Calculated properties

According to DFT (LDA), a neutral H interstitial in SnO (Pmn21) (under +2.4% of biaxial strain in the (010) plane, 32-atom cell, Sn-rich) (remark: doubtful: it includes the strain energy of another functional's geometry) has an energy of formation of 0.56 eV.